r2SCAN+rVV10 predicts that the etch step (*O)2Si(OH)2 + HCOOH(g) → (*O)Si(OCHO)(OH)2 + *OH (HCOOH breaking the Si-O back bond; once the site has reacted with 1 H2O) on single-silanol-terminated (101) surface of α-cristobalite SiO2 with a hydroxyl density of 4.9 nm⁻² (1.63 nm² cell) (remark: charges from the smooth valence density) has a total Bader charge of the gas-derived atoms at the transition state of 0.00 e and a combined Bader charge of the atoms originally in the gas phase, with the products still adsorbed of -0.11 e.
r²SCAN predicts that a freestanding 0.67 nm (110) film of Rh (No. 225) (5 atomic layers, with 9.8 N atoms/nm² adsorbed in an ordered layer on the top face, 300 K, current along [001]) (remark: not checked against measurements; magnetic here, unlike the bulk, perhaps spuriously; functionals differ widely on its moments) has a ballistic Landauer conductance per width of 9.40 G₀/nm, an area-normalized ballistic conductance of 1.08 ×10¹⁵ S/m², an area-normalized ballistic conductance relative to bulk of 0.455, a ratio of electrical conductivity to that of the bulk for a common constant relaxation time of 0.199, a relative contribution of the majority spin channel to the total ballistic conductance of 58 % and a ballistic conductance relative to the clean film along the same crystal direction of 0.696.